First-principles data

Within HSE06, the Sc-Au-Zn compound Sc4AuZn3 (P4/mmm, tetragonal) is found to have a N(E) within ~0.2 eV of EF of 0.375 states/eV per atom.

Within PET-MAD-S 1.6 (machine-learned potential), Ni2B (I4/mcm) (-2% biaxial strain in the (001) plane) is found to have a lowest optical phonon frequency at Γ (imaginary shown as negative) of 97.61 cm⁻¹.

Within MACE-MPA-0 (machine-learned potential), Zr3SnH (zirconium tin hydride) (Pm-3m, cubic) is found to have a formation energy per atom of -0.5 eV atom⁻¹.

Within PET-OMAD-S (machine-learned potential), Ti4AuSnC2 (titanium gold tin carbide) (P-6m2, hexagonal) is found to have a Hill-averaged shear modulus GH of 69.05 GPa, a Young's modulus E in the Hill approximation of 178.9 GPa, a C11 of 249.1 GPa, a C12 of 92.80 GPa, a C13 of 95.10 GPa and a C33 of 249.3 GPa.

Nb5Mo3 (P4/mmm) (at 3 GPa) was studied in PBEsol (remark: without LO-TO splitting), where its highest optical phonon frequency at Γ equals 261 cm⁻¹.

Within HSE06, the Hf-Zn-Al compound HfZnAl2 (P4/mmm, tetragonal) is found to have a formation energy per atom of -0.4 eV atom⁻¹.

Within PBEsol+SOC, Ta2Al3Co3 (C222) is found to have a N(E) within ~0.4 eV of EF of 0.960 states/eV per atom, a largest local magnetic moment (spin contribution) of 0.514 μB and a maximum absolute local orbital moment of 0.043 μB.

ZnMgGeS4 (I-4, tetragonal) (-1.2% uniaxial deformation along [110]) was studied in HSE06, where its calculated Eg^dir equals 3.513 eV.

Within r2SCAN, CaCdSn2P4 (calcium cadmium tin phosphide) (I-4, tetragonal) is found to have a hole effective mass (harmonic mean over directions) of 0.325 mₑ.

Within PBEsol+D3(BJ), Sr2IrH5 (I4mm) is found to have a ΘD (elastic) of 323.3 K.

Within HSE06, WVCN (P3m1, trigonal) (-0.8% uniaxial deformation along [11-20]) is found to have a N(E) within ~0.2 eV of EF of 0.083 states/eV per atom.

Within HSE06, GaInZnGeN4 (Pm, monoclinic) (keeping the ZnInGaSnN4 lattice) is found to have a calculated Eg^dir of 0.953 eV.

InAl4Sb4P (Cm) was studied in HSE06, where its CBM effective mass equals 0.29 mₑ.

Within r2SCAN+rVV10, Sn2SSeTe2 (P3m1, trigonal) (under biaxial strain of -1% in the (0001) plane) is found to have a N(E) within ~0.2 eV of EF of 0.217 states/eV per atom, a strain energy per atom of 1.971 meV/atom and a mean in-plane stress (negative in compression) of -1.026 GPa.

Within PBEsol, KInS (potassium indium sulfide) (P21/m, monoclinic) is found to have a cell volume per atom of 29 Å³/atom.

SrPb3Se4 (Cmmm) was studied in PBEsol, where its formation energy per atom equals -0.9 eV atom⁻¹.

the Au-Cu-In compound Au4CuIn (C2/m, monoclinic) (keeping the Au4AgIn lattice) was studied in r2SCAN, where its N(E) within ~0.2 eV of EF equals 0.306 states/eV per atom, its Drude ħω_p (rms average over x, y and z) equals 7.979 eV and its mean ρ0 × λ over crystal directions equals 9.600 10⁻¹⁶ Ω m².

Within r2SCAN, Mg4TeS2Se (Pmm2) (remark: doubtful) is found to have a hole effective mass (harmonic mean over directions) of 0.680 mₑ.

LaTiTaO6 (lanthanum titanium tantalum oxide) (P-31c, trigonal) (under biaxial strain of +1% in the (0001) plane) was studied in HLE16, where its orientationally averaged electronic relative permittivity εr,∞ equals 5.403, its mean long-wavelength refractive index equals 2.325 and its birefringence Δn (ne − no) equals -0.245.

Pt2SnS4Se2 (P3m1, trigonal) (-3% uniaxial deformation along [1-100]) was studied in HSE06+D3(BJ), where its cell volume per atom equals 19 Å³/atom.

Within BEEF-vdW, HfNb3N4 (hafnium niobium nitride) (I4/mmm, tetragonal) is found to have a N(E) within ~0.2 eV of EF of 0.493 states/eV per atom.

Within PBEsol+SOC, Cs4ZnSb2 (cesium zinc antimonide) (R-3m, rhombohedral) is found to have a bulk elastic modulus of 11 GPa.

Al2PAs (Pmn21, orthorhombic) was studied in PBEsol, where its calculated Eg^dir equals 1.274 eV.

Within r2SCAN, the Hf-V-Co compound Hf2V3Co (R-3m, rhombohedral) is found to have an a-axis length of 5.096 Å, a lattice parameter c of 12.35 Å, a density of 10.20 g/cm^3, a ⟨dNN⟩ of 2.673 Å, a min. V–1NN distance of 2.530 Å and a longest V–neighbour distance in the first coordination sphere of 2.548 Å.

Ta2Co (I4/mcm) (-3% biaxial strain in the (001) plane, other dimensions held) was studied in EAM (force field), where its lowest optical phonon frequency at Γ (imaginary shown as negative) equals 60.96 cm⁻¹.

Na2ZnSnS4 (sodium zinc tin sulfide) (I-42m, tetragonal) was studied in N12-SX, where its CBM effective mass equals 0.29 mₑ.

TiTaGaC (P-3m1) (-3% biaxial strain in the (0001) plane) was studied in r2SCAN, where its calculated Eg equals 0.0 eV.

Within LDA, BaO (F-43m) is found to have a calculated Eg of 2.2 eV. As measured, BaO (Fm-3m) has a band gap of 4.2 eV (single crystal).

Within r2SCAN, Ti4PAsBiSb (P2/m, monoclinic) (under biaxial strain of -1.5% in the (001) plane) is found to have a longest P–neighbour distance in the first coordination sphere of 2.415 Å and an out-of-plane strain normal to (001) of 1.485 %.

RbCsNa2SeS (Imm2) was studied in HSE06, where its bulk elastic modulus equals 21 GPa.

the Ba-Mg-Cu compound BaMgCu2 (R-3m, rhombohedral) (keeping the BaMgAu2 lattice) was studied in r2SCAN, where its ρ(300 K) equals 28 uOhm cm.

the Ti-W-Ru-Al compound TiWRu4Al2 (P4/mmm, tetragonal) was studied in LAK, where its N(E) within ~0.2 eV of EF equals 0.053 states/eV per atom.